Calculated properties

crystal; space group; system; theory; result
ordered Mg0.5Cd0.25Zn0.25O; P3m1; (11-20) surface plane, 8.4 Å film; PBE; "mean distance to the nearest neighbour 1.977 Å; distance between the film's outermost nuclei 7.391 Å; shortest distance between two atoms 1.876 Å"
CsTlClI; P4mm; (1 1 0) surface plane, 14.1 Å film; PBE; "mean distance to the nearest neighbour 3.198 Å; distance between the film's outermost nuclei 10.55 Å; shortest distance between two atoms 2.907 Å"
Zr3MoN4; P-6m2; (11-20) surface plane, 4.7 Å film; PBE; "mean distance to the nearest neighbour 2.075 Å; distance between the film's outermost nuclei 3.037 Å; shortest distance between two atoms 2.015 Å"
Sn3SeTe2; P-3m1; (10-10) surface plane, 7.6 Å film; PBEsol; "mean distance to the nearest neighbour 2.878 Å; distance between the film's outermost nuclei 7.120 Å; shortest distance between two atoms 2.779 Å"
PtPb4; Ccce; (0 0 1) surface plane, 6.7 Å film; PBEsol; "mean distance to the nearest neighbour 2.723 Å; distance between the film's outermost nuclei 5.207 Å; shortest distance between two atoms 2.688 Å"
platinum ditelluride; P-3m1; (10-10) surface plane, 7.0 Å film; PBE; "mean distance to the nearest neighbour 2.669 Å; distance between the film's outermost nuclei 5.411 Å; shortest distance between two atoms 2.668 Å"
Ge2Si3C3Sn2; R3m; (11-20) surface plane, 7.3 Å film; PBE; "mean distance to the nearest neighbour 2.046 Å; distance between the film's outermost nuclei 7.076 Å; shortest distance between two atoms 1.800 Å"
Sr; -; (10-10) film, about 7 Å thick, with La for the outermost Sr; PBEsol; "mean distance to the nearest neighbour 3.730 Å; height between the outermost atoms 4.497 Å; distance from a replaced site to the nearest atom of the rest of the film 3.730 Å"
In4NPAs2; Cm; (0 1 0) surface plane, 6.2 Å film; PBE; "mean distance to the nearest neighbour 2.381 Å; distance between the film's outermost nuclei 4.908 Å; shortest distance between two atoms 2.100 Å"
Sc2PtLi; Fm-3m; (1 1 0) surface plane, 9.3 Å film; PBE; "mean distance to the nearest neighbour 2.759 Å; distance between the film's outermost nuclei 7.499 Å; shortest distance between two atoms 2.636 Å"
ordered Cd0.5Zn0.5Te; Cm; (0 1 0) surface plane, 4.4 Å film; r2SCAN; "mean distance to the nearest neighbour 2.623 Å; distance between the film's outermost nuclei 2.902 Å; shortest distance between two atoms 2.563 Å"
ordered NbAs0.5P0.5; Imm2; (0 1 0) surface plane, 15.3 Å film; r2SCAN; "mean distance to the nearest neighbour 2.537 Å; distance between the film's outermost nuclei 13.87 Å; shortest distance between two atoms 2.466 Å"
InGa5Se6; -; free-standing 2D crystal; PBEsol; "mean distance to the nearest neighbour 2.464 Å; height between the outermost atoms 4.868 Å; lattice constant a 6.557 Å; mean distance from In to its 4 nearest neighbours 2.612 Å; mean distance from Ga to its 4 nearest neighbours 2.465 Å"
cobalt disilicide; -; (110)-oriented slab, about 10 Å thick, with Mo for the outermost Co; PBEsol; "mean distance to the nearest neighbour 2.305 Å; height between the outermost atoms 7.885 Å; distance from a replaced site to the nearest atom of the rest of the film 2.379 Å"
Ag2PdSn; Pmn21; (1 0 0) surface plane, 4.7 Å film; PBEsol; "mean distance to the nearest neighbour 2.764 Å; distance between the film's outermost nuclei 2.604 Å; shortest distance between two atoms 2.725 Å"
ordered Ta0.5Nb0.5As0.5P0.5; Imm2; (0 1 0) surface plane, 8.5 Å film; PBEsol; "mean distance to the nearest neighbour 2.510 Å; distance between the film's outermost nuclei 7.052 Å; shortest distance between two atoms 2.459 Å"